DFT results

* InAl2P3 (Pmm2), neutral P vacancy (site 4 of 4), 24-atom cell: PBEsol+D3(BJ) (remark: doubtful) total magnetization of the cell 0.057 Bohr magnetons, highest spin moment of any atom 0.011 Bohr magnetons
* MnCr$_2$S$_4$ (I4$_1$/amd, no. 141), substitutional Bi on the Mn site (Bi$_{\mathrm{Mn}}$), 1 in 4: LDA (remark: doubtful: the moment doesn't fit the electron count, so bands are partly filled on this k-mesh) total magnetization of the cell 9.641 Bohr magnetons, highest spin moment of any atom 4.021 Bohr magnetons
* TaNbO$_5$ (Pm, no. 6), substitutional N on the O site (N$_{\mathrm{O}}$) (site 3 of 5), 5% N: PBE total magnetization of the cell 1 Bohr magnetons, highest spin moment of any atom 0.730 Bohr magnetons
* TiMoS3Te (P3m1), neutral S vacancy (site 2 of 3), 24-atom cell: PBE+D3(BJ) (remark: doubtful) total magnetization of the cell 0.002 Bohr magnetons
* ordered Ga$_{0.25}$Al$_{0.75}$N (P$\bar{4}$3m, no. 215), neutral N monovacancy (V$_{\mathrm{N}}$), 32-atom cell: PBE total magnetization of the cell 1 Bohr magnetons, highest spin moment of any atom 0.227 Bohr magnetons
* perovskite BaZrS$_3$, neutral S monovacancy (V$_{\mathrm{S}}$) (next to 1 Zr), 40-atom cell: PBEsol (remark: doubtful: the moment doesn't fit the electron count, so bands are partly filled on this k-mesh) total magnetization of the cell 0.667 Bohr magnetons, highest spin moment of any atom 0.065 Bohr magnetons
* ordered Hf$_{0.75}$Zr$_{0.25}$S$_2$ (C2/m, no. 12), neutral Hf monovacancy (V$_{\mathrm{Hf}}$) (site 2 of 2), 24-atom cell: PBE (remark: doubtful: the moment doesn't fit the electron count, so bands are partly filled on this k-mesh) total magnetization of the cell 0.846 Bohr magnetons, highest spin moment of any atom 0.188 Bohr magnetons
* ordered Hf$_{0.5}$Ti$_{0.5}$O$_2$ (P2$_1$/m, no. 11), substitutional N on the O site (N$_{\mathrm{O}}$) (site 1 of 4), 1 in 16: rev-vdW-DF2 total magnetization of the cell 1 Bohr magnetons, highest spin moment of any atom 0.471 Bohr magnetons
* ordered Ga$_{0.4}$Al$_{0.6}$P (Cm, no. 8), neutral P monovacancy (V$_{\mathrm{P}}$) (site 4 of 5), 30-atom cell: LDA (remark: doubtful: the moment doesn't fit the electron count, so bands are partly filled on this k-mesh) total magnetization of the cell 0.773 Bohr magnetons, highest spin moment of any atom 0.107 Bohr magnetons
* demicheleite-(Cl) (BiSCl) (Pnma, no. 62), neutral Cl monovacancy (V$_{\mathrm{Cl}}$), 24-atom cell: r2SCAN (remark: doubtful) total magnetization of the cell 0.920 Bohr magnetons
* AgCuO (Cmme, no. 67), substitutional Ni on the Ag site (Ni$_{\mathrm{Ag}}$), 1 in 8: PBE total magnetization of the cell 0.999 Bohr magnetons, highest spin moment of any atom 0.730 Bohr magnetons
* InAlO$_3$ (R32, no. 155), substitutional Pb on the In site (Pb$_{\mathrm{In}}$), 1 in 8: PBEsol total magnetization of the cell 0.924 Bohr magnetons, highest spin moment of any atom 0.219 Bohr magnetons
* ordered KO$_3$Br$_{0.5}$Cl$_{0.5}$ (R3m, no. 160), neutral K monovacancy (V$_{\mathrm{K}}$) (site 1 of 2), 70-atom cell: r²SCAN+rVV10 (remark: doubtful: the moment doesn't fit the electron count, so bands are partly filled on this k-mesh) total magnetization of the cell 0.748 Bohr magnetons, highest spin moment of any atom 0.018 Bohr magnetons
* CrReO4 (P-43m), N substituting for O, 6.25% N: r2SCAN total magnetization of the cell 19 Bohr magnetons, highest spin moment of any atom 3.156 Bohr magnetons
* Li$_8$HfO$_6$ (R$\bar{3}$, no. 148), substitutional N on the O site (N$_{\mathrm{O}}$), 16.7% N: r²SCAN+rVV10 total magnetization of the cell 1 Bohr magnetons, highest spin moment of any atom 0.546 Bohr magnetons
* ZrSiC2 (R3m), Sb substituting for Zr (site 1 of 4), 25% Sb: PBE (remark: doubtful) total magnetization of the cell 0.152 Bohr magnetons, highest spin moment of any atom 0.086 Bohr magnetons
* ordered Ge$_{2.5}$Si$_{0.5}$N$_4$ (Pm, no. 6), substitutional Bi on the Ge site (Bi$_{\mathrm{Ge}}$) (site 1 of 5), 1 in 10: WC (remark: doubtful) total magnetization of the cell 0.347 Bohr magnetons, highest spin moment of any atom 0.050 Bohr magnetons
* SiO$_2$ (Ima2, no. 46), substitutional N on the O site (N$_{\mathrm{O}}$) (site 3 of 3), 6.25% N: PBEsol total magnetization of the cell 1 Bohr magnetons, highest spin moment of any atom 0.526 Bohr magnetons
* Cu$_2$WP$_2$Cl$_2$, neutral Cl monovacancy (V$_{\mathrm{Cl}}$) in a sheet, 28-atom cell: r2SCAN total magnetization of the cell 1 Bohr magnetons, highest spin moment of any atom 0.336 Bohr magnetons
* GeSc$_2$Te$_4$, substitutional Sb on the Ge site (Sb$_{\mathrm{Ge}}$) in a sheet, 1 in 4: PBEsol (remark: doubtful: the moment doesn't fit the electron count, so bands are partly filled on this k-mesh) total magnetization of the cell 0.770 Bohr magnetons, highest spin moment of any atom 0.055 Bohr magnetons
* Au$_3$PS$_3$ (R3c, no. 161), neutral P monovacancy (V$_{\mathrm{P}}$), 28-atom cell: PBE (remark: doubtful: the moment doesn't fit the electron count, so bands are partly filled on this k-mesh) total magnetization of the cell 1.222 Bohr magnetons, highest spin moment of any atom 0.207 Bohr magnetons
* Ga2S2Te (I41md), As substituting for Te, 25% As: PBEsol total magnetization of the cell 1 Bohr magnetons, highest spin moment of any atom 0.335 Bohr magnetons
* HfZrGe2O8 (I-4), N substituting for O (site 2 of 2), 1 in 16: r²SCAN+rVV10 total magnetization of the cell 1 Bohr magnetons, highest spin moment of any atom 0.570 Bohr magnetons
* Al$_3$BN$_4$ (P$\bar{4}$2m, no. 111), substitutional Be on the Al site (Be$_{\mathrm{Al}}$) (site 2 of 2), under +2.4% of biaxial strain in the (001) plane, 1 in 12: PBEsol (remark: doubtful) total magnetization of the cell 0.474 Bohr magnetons, highest spin moment of any atom 0.052 Bohr magnetons
* In$_5$GaP$_5$Sb (P3m1, no. 156), substitutional Sn on the Ga site (Sn$_{\mathrm{Ga}}$), 1 in 4: PBE (remark: doubtful: the moment doesn't fit the electron count, so bands are partly filled on this k-mesh) total magnetization of the cell 0.515 Bohr magnetons, highest spin moment of any atom 0.078 Bohr magnetons
* ordered W$_{0.5}$Mo$_{0.5}$O$_3$ (P4cc, no. 103), substitutional Ta on the Mo site (Ta$_{\mathrm{Mo}}$), 1 in 4: r2SCAN (remark: doubtful: the moment doesn't fit the electron count, so bands are partly filled on this k-mesh) total magnetization of the cell 0.586 Bohr magnetons, highest spin moment of any atom 0.072 Bohr magnetons
* 8H-ZnS, substitutional Sb on the S site (Sb$_{\mathrm{S}}$) (site 3 of 4), 1 in 24: PW91 (remark: doubtful: the moment doesn't fit the electron count, so bands are partly filled on this k-mesh) total magnetization of the cell 0.712 Bohr magnetons, highest spin moment of any atom 0.155 Bohr magnetons
* chalcopyrite AgAlTe$_2$, substitutional Hg on the Ag site (Hg$_{\mathrm{Ag}}$), 12.5% Hg: PBE (remark: doubtful) total magnetization of the cell 0.500 Bohr magnetons, highest spin moment of any atom 0.091 Bohr magnetons
* wurtzite CdS (P63mc), Au substituting for Cd, under -0.8% of biaxial strain in the (0001) plane, 1 in 18: PBEsol (remark: doubtful) total magnetization of the cell 0.465 Bohr magnetons, highest spin moment of any atom 0.115 Bohr magnetons
* molybdenite (MoS$_2$) (P6$_3$/mmc, no. 194), neutral Mo monovacancy (V$_{\mathrm{Mo}}$), 24-atom cell: WC (remark: doubtful: the moment doesn't fit the electron count, so bands are partly filled on this k-mesh) total magnetization of the cell 1.872 Bohr magnetons, highest spin moment of any atom 0.229 Bohr magnetons
* PbSi$_2$N$_4$ (I$\bar{4}$2d, no. 122), substitutional Al on the Pb site (Al$_{\mathrm{Pb}}$), 1 in 4: PBE (remark: doubtful) total magnetization of the cell 1.001 Bohr magnetons
* Ru$_3$Ir (P$\bar{3}$m1, no. 164), substitutional Fe on the Ir site (Fe$_{\mathrm{Ir}}$), 25% Fe: r2SCAN total magnetization of the cell 2.556 Bohr magnetons, highest spin moment of any atom 2.953 Bohr magnetons, mean density of states in a window of roughly ±0.4 eV centred on E$_F$ 0.871 states/eV per atom, degree of spin polarisation around E$_F$ -3.83 %